## RhPt2Bi4 (space group C2/m), (001) surface, 6.1 Å film
MS1 results
remark: doubtful: it includes the strain energy of another functional's geometry
surface formation energy: 0.9 J m⁻²

## M-YTaO4 (space group C2/c), Cu substituting for Ta, 12.5% Cu
r²SCAN results
total magnetic moment per cell: 2 μ_B
largest on-site spin moment: 0.656 μ_B

## (110)-oriented GaCo4Sc5 surface (space group #123), film thickness 6.6 Å
HSE06 results
remark: doubtful: it includes the strain energy of another functional's geometry
surface formation energy: 1.6 J m⁻²

## (11-20)-oriented Sn2Ge3C surface (space group #156), film thickness 7.9 Å
HSE06 results
remark: doubtful: this k-mesh is coarse for a metal
electron affinity (EA): 4.2 eV

## K2CaMgAs2 (space group P-4m2), Se substituting for As, 1 in 8
PBEsol results
substitutional energy: -0.4 eV

## ordered Ba0.5Sr1.5Zn (space group #99), La_Sr (13-fold site), site fraction 1/12
HSEsol results
mean density of states in a window of roughly ±0.4 eV centred on E_F: 0.745 states/eV per atom

## AlCuRu (space group #216), Au_Ru, site fraction 1/8
N12 results
theoretical energy of the lowest unoccupied state relative to the highest occupied state: 0.000 eV

## (110)-oriented NiPtCo3Fe5 surface (space group #99), film thickness 5.8 Å
PBEsol results
surface formation energy: 2.6 J m⁻²

## Au2Ag8In (space group C2/m), (110) surface, 7.9 Å film
HSE06 results
remark: doubtful
mean density of states in a window of roughly ±0.2 eV centred on E_F: 0.285 states/eV per atom

## Co7Fe3 (space group #187)
r2SCAN-L results
remark: doubtful: it includes the strain energy of another functional's geometry
E_f: 0.1 eV/atom

## K3GeSe3 (space group #12)
r²SCAN results
cell parameter a: 9.079 angstrom
lattice parameter b: 12.92 angstrom
unit-cell edge length c: 8.477 angstrom

## high-pressure δ-vanadium pentoxide, Si_V, site fraction 1/8
HSE06 results
cell parameter a: 11.91 angstrom
lattice parameter b: 4.643 angstrom
unit-cell edge length c: 5.238 angstrom
mean distance between the dopant and its 3 nearest neighbours: 1.757 angstrom
volume change per atom: -1.242 %

## (010)-oriented CdBe2Se3 surface (space group #43), film thickness 11.6 Å
PET-OMAD-S+D3(BJ) (machine-learned potential) results
surface formation energy: 0.7 J m⁻²

## CuPdHf4 (space group #123)
AM05 results
mean density of states in a window of roughly ±0.4 eV centred on E_F: 0.662 states/eV per atom

## IrNi3CuAl5 (space group P4mm), (110) surface, 8.2 Å film
PBEsol results
surface formation energy: 1.7 J m⁻²

## Y6GeP2Se3 (space group #2), P_Se^{0} (site 2 of 2), 36-atom cell, chemical potentials of the pure elements
HSE06 results
remark: doubtful: it includes the strain energy of another functional's geometry
defect formation energy: 0.5 eV